Compound & Symmetry & Theory & Theoretical E_gap [eV] \\
\hline
Rb4Ga2S5 & P-1, #2 & HSE06 & 3.8 \\